Computed values

Q: What does HSE06 give for a (10-10)-oriented surface of D019 Ti3Sn (#194) (10.1 Å thin film)?
A: The work function is 4.41 eV.

Task: estimate the r2SCAN+rVV10+SOC result for In_{Ga} in GaAl3Sb4 (#6) (on 1 of 4 sublattice sites) (remark: doubtful: it includes the strain energy of another functional's geometry).
Answer: substitution energy 0.01 eV

Task: estimate the HSE06 result for ZnCu4 (C2/m).
Answer: density of states within about 0.4 eV of the Fermi level 0.215 states/eV per atom

Task: estimate the r2SCAN result for neutral Ga_{Sb} (site 3 of 6) in Ga5AlSb6 (#6) (24 atoms per supercell, pure elements as reference).
Answer: formation energy 1.55 eV

Q: What does r2SCAN give for a (110)-oriented surface of Ti5Zn4Al (#123) (7.9 Å thin film)?
A: The work function is 3.88 eV.

Task: estimate the HSE06 result for a (100)-oriented surface of Sc4AsTe3 (#139) (8.5 Å thin film).
Answer: computed band gap 0.00 eV

Q: What does r2SCAN give for FePt2Ga (#139)?
A: The volume is 14.3 Å³ per atom.

Task: estimate the PBEsol result for a (110)-oriented surface of Mg5Au4Ge (#123) (9.2 Å thin film).
Answer: density of states within about 0.2 eV of the Fermi level 0.350 states/eV per atom

Task: estimate the MACE-MPA-0 (machine-learned potential) result for SrCaPtAl (R3m) (remark: without LO-TO splitting).
Answer: highest zone-center phonon frequency 282 cm⁻¹

Q: What does r2SCAN give for Mo_{Pd} in PdNiGe (#129) (doped with 12.5% molybdenum)?
A: The density of states within about 0.4 eV of the Fermi level is 0.377 states/eV per atom.

Task: estimate the PBE0@PBE result for a sheet of InGa2TeSe2 (Cm) (2 layers).
Answer: computed smallest direct gap 2.396 eV

Task: estimate the HSE06 result for the (11-20) surface of Ba6Pd2Zn (P-31m) (7.9 Å film) (remark: doubtful: it includes the strain energy of another functional's geometry).
Answer: surface energy 0.42 J/m²